| Formula | Space group | Case | Theory | Largest host-atom relaxation distance [Å] |
|---|---|---|---|---|
| monoclinic Ga6AlAs7 | C2, #5 | neutral F interstitial, 56 atoms/cell | r²SCAN | 0.413 |
| tetragonal Ba3SrMg4 | P4/mmm, #123 | neutral H interstitial, 32 atoms/cell | r²SCAN | 0.096 |